Computed values

crystal  space group  system  theory  density of states within about 0.4 eV of the Fermi level [states/eV per atom]  energy relative to the unstrained cell [meV/atom]  mean in-plane stress, positive in tension [GPa]
ordered Ta0.25Nb0.75C  #25  (100) plane strained biaxially by +3.6%, remaining dimensions unchanged  GGA-PBEsol  0.243  66.42  24.07
ordered NbW0.5Mo0.5Se4  #25  under biaxial strain of -1% in the (010) plane  GFN1-xTB (tight binding)  0.603  1.418  -1.302